With LDA (CP2K, on a learned potential's structure, f shell: True), we obtain for the N-doped Rh Σ13(320) GB (N_Rh at the tight site) a specific resistance of 0.711 fΩ m².
Calculations on substitutional Ga on Ge site 4 of plane 3, with 2 Ge and 2 Si nearest neighbors, in sample 1 of an amorphous Ti0.50(Si,Ge)0.50 contact to Si0.5Ge0.5 with HSE06 + spin-orbit coupling yield a segregation energy from the bulk of -0.61 eV and a shift of the electron barrier of 0.642 eV.
With PET-MAD (a learned potential), we obtain for the Ru (11-22) grain boundary with O at interstitial site 1 a segregation energy per defect of -0.51 eV, a boundary energy of 0.19 J/m² and an excess volume of 0.309 Å.
Calculations on the P-doped Rh Σ3(111) GB (open and compact sites both substituted, 2-fold cell) with r2SCAN (our DFT code, on a learned potential's structure, mesh ang: 28, transmission mesh ang: 130) yield a specific resistance of 1.284 fΩ m².
With kinetic Monte Carlo on r2SCAN (VASP), we obtain for O_ads on W(110) covered with one monolayer of Mo and then dosed with 30 L of O2 at 200 K an oxygen coverage of 0.60 ML.
Calculations on the Si(110)/SiO2 interface (model C) with an atom of sulfur migrating along Si³⁺–O–Si⁴⁺ (bridge 12, bridging angle 136°) with PET-MAD (a learned potential) yield a formation energy relative to the atom in crystalline Si of 3.58 eV.
With a tunnelling model on r2SCAN (VASP, relaxed), we obtain for P in a void of the film (site 2, with 3 Zr and 3 Si as neighbours) at a contact of amorphous Zr0.50Si0.50 on Si, sample 2 a log10 of the contact resistivity in Ω cm² of -9.03.
With HSE06 (VASP, on relaxed structures, arrangements: 3, mesh: 4), we obtain for the carbon jump along the Si²⁺–O–Si⁴⁺ bridge at a rough interface between Si(001) and SiO2 (across 26, Si–O–Si angle of 159°) a migration barrier of 0.31 eV.
Calculations on a Σ13(320) grain boundary in Cu with C in hole 2 and S for its roomy atom with LDA (SIESTA, on a learned potential's structure, single-ζ) yield a specific resistance of 0.951 fΩ m².
Calculations on O_ads on Ru(0001) covered with one monolayer of Pd and then dosed with 1 L of O2 at 700 K with kinetic Monte Carlo on r2SCAN (VASP) yield an oxygen coverage of 0.00 ML.
Calculations on Si hopping along Si⁴⁺-S(for O)-Si⁴⁺ in amorphous SiO2, model B (across 9: Si-O-Si 129°) at -3.9% strain with charge +1 with HSE06 hybrid DFT yield a formation energy relative to the atom in crystalline Si and a host with the same charge of 1.78 eV, an energy change in the hop of 0.250 eV and a migration barrier of 1.62 eV.
Calculations on O/Ni_2ML/Cu(111) (+2% strain) with BEEF-vdW (Quantum ESPRESSO) yield a O adsorption energy at 1/4 ML of -2.45 eV.